First-principles data

According to ωB97M-V/C-PCM//B3LYP-D4, the wet-etch step in which F⁻(aq) cleaves the B-O bond of B(OH)2-OSi(OH)3 (model cluster for borosilicate glass) (3 additional explicit H₂O, etchant at 1 mol L⁻¹, associative reaction path) (remark: this method missed its lab check; the change with temperature is unreliable) has a log10(k_Eyring/s⁻¹) per bond at 80 °C with 1 mol/L etchant of 3.0.

At the ωB97M-V/C-PCM//B3LYP-D4 level, Si-N bond breaking by acid hydrolysis (H3O⁺ in water, Si3N4 cluster model Si(NHSiH3)2F-NHSiH3) (3 additional explicit H₂O, etchant at 1 mol L⁻¹, associative reaction path) (remark: this method missed its lab check; the change with temperature is unreliable; ωB97M-V's Si-N barriers are far below those from measured etch rates) shows a log10(k_Eyring/s⁻¹) per bond at 80 °C with 1 mol/L etchant of 4.0 and a log10(k_Eyring/s⁻¹) per bond at 160 °C with 1 mol/L etchant of 3.5.

According to ωB97M-V/C-PCM//B3LYP-D4, cleavage of the Si–O bond in Si(OSiH3)2(CH3)-OSiH3, a molecular model of low-k organosilicate glass, by aqueous H3PO4 + H3O⁺ (extra explicit H2O: 3, etchant: 1 mol/L, preassociated, pathway: direct, no adduct) (remark: this method missed its lab check; the change with temperature is unreliable) has a log10 of the Eyring rate constant per bond (s⁻¹) at 80 °C and 1 M preassociated etchant of -0.3 and a log10 of the Eyring rate constant per bond (s⁻¹) at 160 °C and 1 M preassociated etchant of 0.3.

At the ωB97M-V/C-PCM//B3LYP-D4 level, the attack of HCl(aq) that breaks the Si–N bond of Si(NHSiH3)3-NH2 (a cluster representing silicon nitride) (reactants plus 3 explicit H2O, preformed etchant complex conc. 1 M, associative mechanism) (remark: this method missed its lab check; the change with temperature is unreliable; ωB97M-V's Si-N barriers are far below those from measured etch rates) shows a log10 of the Eyring rate constant per bond (s⁻¹) at 80 °C and 1 M preassociated etchant of 3.2.

According to PBE0-D3(BJ)/SMD//B3LYP-D4, the aqueous cleavage of the Si-Si bond of SiH(OSiH3)(SiH3)-SiH3 (a cluster model of silicon's native oxide) by HF (3 additional explicit H₂O, etchant at 1 mol L⁻¹, associative reaction path) (remark: this method missed its lab check; the change with temperature is unreliable) has a log10(k_Eyring/s⁻¹) per bond at 80 °C with 1 mol/L etchant of -1.9.

According to LC-ωPBE-D3(BJ)/SMD//B3LYP-D4, the reaction of Al(OH)F(H2O)–OAl(OH)2(H2O) (model compound for Al2O3) with HF and the H3O⁺ ion that cleaves the Al–O linkage in water (microsolvated by 3 additional H2O, c(preassociated etchant) = 1 mol/L, entering ligand first adds to the metal center) (remark: this method missed its lab check; the change with temperature is unreliable; the metal has fewer neighbors than in many solids, so may react far more easily than its film; the metal may hold too few waters; ωB97M-V's barriers on metals are below measured ones; forms with a further bridge, which can be much lower, were left out) has a log10 of the Eyring rate constant per bond (s⁻¹) at 80 °C and 1 M preassociated etchant of 5.0.

According to PBE0-D3(BJ)/SMD//B3LYP-D4, Si–Cl hydrolysis of SiCl(OH)2-Cl (aqueous, HF-assisted) (3 additional explicit H₂O, etchant at 1 mol L⁻¹, associative reaction path) (remark: this method missed its lab check; the change with temperature is unreliable) has a log10(k_Eyring/s⁻¹) per bond at 80 °C with 1 mol/L etchant of 3.8.

At the PBE0-D3(BJ)/SMD//B3LYP-D4 level, water attack that cleaves the Nb–N bond of the oxidized niobium nitride surface model NbO(OH)2-NHNbO(OH)2 in an aqueous medium (neat H₂O, hydrolytic route, 3 added explicit H₂O) (remark: this method missed its lab check; the change with temperature is unreliable; the metal has fewer neighbors than in many solids, so may react far more easily than its film; the metal may hold too few waters; ωB97M-V's barriers on metals are below measured ones; forms with a further bridge, which can be much lower, were left out) shows a base-10 logarithm of the per-bond Eyring rate (s⁻¹) in neat water at 80 °C of 8.9 and a base-10 logarithm of the per-bond Eyring rate (s⁻¹) in neat water at 160 °C of 9.8.

At the LC-ωPBE-D3(BJ)/SMD//B3LYP-D4 level, the aqueous cleavage of the Ti-N bond of Ti(OOH)(OH)2-NHTi(OH)3 (a cluster model of titanium nitride in peroxide) by HCl (microsolvated by 3 additional H2O, c(preassociated etchant) = 1 mol/L, entering ligand first adds to the metal center) (remark: this method missed its lab check; the change with temperature is unreliable; the metal has fewer neighbors than in many solids, so may react far more easily than its film; the metal may hold too few waters; ωB97M-V's barriers on metals are below measured ones; forms with a further bridge, which can be much lower, were left out) shows a log10 of the Eyring rate constant per bond (s⁻¹) at 80 °C and 1 M preassociated etchant of 6.8.

According to DLPNO-CCSD(T)/CBS//B3LYP-D4 plus ωB97M-V/SMD solvation, the aqueous cleavage of the Si-Si bond of SiH3-SiH3 (a cluster model of silicon) by HF with acetic acid (extra explicit H2O: 3, etchant: 1 mol/L, preassociated, pathway: direct, no adduct) (remark: this method missed its lab check; the change with temperature is unreliable) has a log10 of the Eyring rate constant per bond (s⁻¹) at 80 °C and 1 M preassociated etchant of -5.1.

According to r2SCAN-D4/SMD//B3LYP-D4, the SiF3-N(SiH3)2 + H2O reaction in aqueous solution (Si–N cleavage, silicon nitride cluster model) (+3 explicit H2O, pure H2O, associative) (remark: this method missed its lab check; the change with temperature is unreliable; ωB97M-V's Si-N barriers are far below those from measured etch rates) has a base-10 logarithm of the per-bond Eyring rate (s⁻¹) in neat water at 80 °C of 6.9 and a base-10 logarithm of the per-bond Eyring rate (s⁻¹) in neat water at 160 °C of 6.9.

At the r2SCAN-D4/SMD//B3LYP-D4 level, the aqueous oxidation of the Si-H bond of SiH(GeH3)F-H (a cluster model of SiGe) by peracetic acid (3 further explicit waters, etchant at 1 mol/L, multistep oxidation) (remark: this method missed its lab check; the change with temperature is unreliable) shows a log10(k_Eyring/s⁻¹) per bond at 80 °C with 1 mol/L etchant of 5.1.